When VNiSb [F-43m] (at 2.5 GPa) is calculated with WC, the magnetic moment per atom is 0.7 μ_B/atom.

When CoSnCl5F [P1] (at 2 GPa) is calculated with LDA, the magnetic moment per atom is 0.4 μ_B/atom.

When MnFe2Ni [I4/mmm] (biaxially strained by +2% in the (001) plane, cell otherwise fixed) is calculated with r2SCAN (remark: doubtful: it relaxed to a cell whose proportions differ from the given one's by over 8%), the magnetic moment per atom is 2.5 μ_B/atom.

We ran r2SCAN on CrO [P42/mmc] (remark: not the ground state) and found that its magnetic moment per atom is 1.7 μ_B/atom.

When ilmenite (TiFeO3) is calculated with vdW-DF2, the magnetic moment per atom is 0.8 μ_B/atom.

When Cd2Mn5Te7 [R3m] is calculated with r2SCAN (remark: not the ground state), the magnetic moment per atom is 1.8 μ_B/atom.

When Co2Fe3 [C2/m] is calculated with r2SCAN, the magnetic moment per atom is 2.4 μ_B/atom.

We ran TM on VAg [P4/nmm] (keeping the TiAg lattice) (remark: doubtful: the cell isn't fully relaxed) and found that its magnetic moment per atom is 0.5 μ_B/atom.

When Mn3Pt2 [P4/mmm] (+2% axial strain in the [100] direction) is calculated with AM05 (remark: not the ground state; doubtful), the magnetic moment per atom is 1.8 μ_B/atom.

When MgCd2Nd [Fm-3m] is calculated with PBEsol+SOC, the magnetic moment per atom is 0.9 μ_B/atom.

We ran rev-vdW-DF2 on V2Pd5Pt [I4/mmm] and found that its magnetic moment per atom is 0.3 μ_B/atom.

We ran PBEsol on FeNbO4 [Pnc2] (on the lattice of ScNbO4) and found that its magnetic moment per atom is 0.8 μ_B/atom.